crystal	space group	case	functional	remark	result
GaNi₂La	R-3m, no. 166	on the lattice of LaNi2Si	r2SCAN meta-GGA	-	mean Fermi velocity 4.334 10⁵ m/s; Drude plasma energy (mean over directions) 5.134 eV; Drude plasma energy (in the basal plane) 5.629 eV; Drude plasma energy (along c) 3.964 eV; resistivity times mean free path, ρλ (mean over directions) 9.804 10⁻¹⁶ Ω m²; resistivity times mean free path, ρλ (in the basal plane) 8.323 10⁻¹⁶ Ω m²
CuScLa₂	P4mm, no. 99	-	N12	-	mean Fermi velocity 2.284 10⁵ m/s; Drude plasma energy (mean over directions) 3.458 eV; Drude plasma energy (in the basal plane) 3.738 eV; Drude plasma energy (along c) 2.816 eV; resistivity times mean free path, ρλ (mean over directions) 12.71 10⁻¹⁶ Ω m²; resistivity times mean free path, ρλ (in the basal plane) 11.01 10⁻¹⁶ Ω m²
PtTiGe	P-6m2, no. 187	-	r2SCAN+rVV10	doubtful	mean Fermi velocity 2.763 10⁵ m/s
SnP3	Pmm2	on the lattice of SnAs3	DFT (PBEsol)	doubtful	mean Fermi velocity 5.500 10⁵ m/s
NiRhLu₂	P4/mmm, no. 123	-	DFT (PBEsol)	-	mean Fermi velocity 5.473 10⁵ m/s; shear modulus (Hill average) 48.74 GPa; Young's modulus (Hill average) 128.7 GPa; elastic constant C11 181.7 GPa; elastic constant C12 84.19 GPa; elastic constant C13 91.16 GPa
MgCd2Sn	P4/mmm	-	DFT (PBEsol)	doubtful	mean Fermi velocity 11.07 10⁵ m/s
PtCuScMg	P4mm, no. 99	-	DFT-LDA	doubtful	mean Fermi velocity 5.506 10⁵ m/s
SnMgAg	I4mm, no. 107	on the lattice of AgInSn	r2SCAN meta-GGA	doubtful	mean Fermi velocity 10.40 10⁵ m/s
CuNiIrBa	R3m, no. 160	+0.8% biaxial strain in the (0001) plane	DFT-LDA	doubtful	mean Fermi velocity 2.242 10⁵ m/s
MoW	Fd-3m, no. 227	-	DFT (PBEsol)	doubtful	mean Fermi velocity 4.853 10⁵ m/s
ZnIn	Fd-3m, no. 227	-	HSE06 hybrid DFT	doubtful	mean Fermi velocity 14.97 10⁵ m/s
Al2SbAs	P4/mmm	-1.2% uniaxial strain along [110]	r2SCAN meta-GGA	doubtful	mean Fermi velocity 6.034 10⁵ m/s